Calculated properties

Formula; Symmetry; System; Theory; Calculated band gap Eg [eV]; experiment
MgSnZn2O4 (magnesium tin zinc oxide); P1; -; GGA-PBE; 1.18; -
bismuth orthophosphate; Cmcm; -; HSE06@PBE; 5.14; BiPO4 (phase not stated): band gap 3.85 eV
Ta5NbN6 (tantalum niobium nitride); P-62m; (10-10) facet, 4.5 Å thick layer; LDA; 0.00; -
rutile hafnium(IV) oxide(0 0 1) surface; P42/mnm; 8.0 Å thick layer; PBE0@PBE; 5.52; bulk HfO2 (phase not stated): band gap 5.8 eV